Computed values

1. rutile SnO$_{2}$ (No. 136), point defect $\mathrm{Co_{Sn}}$, charge -1, spin 2, about D2h symmetry, nucleus: Co with 6 O at 2.01 to 2.04 Å, part of the defect and with the most spin: HSE06 (remark: transition-metal guests' couplings missed their lab check; the orbital term is left out, and may be large) A$_{iso}$(⁵⁹Co) -172 MHz, axial hyperfine interaction constant b for Co-59 (A∥ = a + 2b) 47.0 MHz
2. c-BN, point defect $\mathrm{Co_{B}}$, charge +1, spin 1/2, about Cs symmetry, nucleus: Co with 4 N at 1.74 to 1.75 Å, part of the defect and with the most spin: PBEsol on HSE06 geometries (remark: transition-metal guests' couplings missed their lab check; the orbital term is left out, and may be large) A$_{iso}$(⁵⁹Co) -59.4 MHz, axial hyperfine interaction constant b for Co-59 (A∥ = a + 2b) -135 MHz